## Cs3BAs2 (space group C2/c)
r²SCAN+rVV10 shifted to the HSE06 gap results
refractive index at 589 nm at 51° to the c axis: 2.17
b-axis refractive index at 589 nm: 2.18
589 nm refractive index along an indicatrix axis inclined at 31° to a: 3.19

## sodium indium ruthenium oxide Na3In3RuO8 (space group R-3m)
r²SCAN shifted to the HSE06 gap results
ordinary refractive index at 589 nm: 2.07
RI at 589 nm (along c): 1.86

## Au(SeO3)Cl (space group P-1)
r²SCAN+rVV10 shifted to the HSE06 gap results
589 nm refractive index along an indicatrix axis inclined at 28° to a: 1.95
refractive index at 589 nm at 20° to the c axis: 2.34
refractive index at 589 nm in a direction 18° from the b axis: 2.39

## ordered Mg0.25Zn0.75CO3 (space group R-3)
r²SCAN shifted to the HSE06 gap results
ordinary refractive index at 589 nm: 1.81
RI at 589 nm (along c): 1.60